DFT results

Q: What does GGA-PBEsol give for In2GaAlSbP3 [No. 1]?
A: The conduction-band effective mass is 0.09 mₑ.

Q: What does r²SCAN give for KNa2H3F6 [C2/m]?
A: The heat of formation is -2.4 eV atom⁻¹.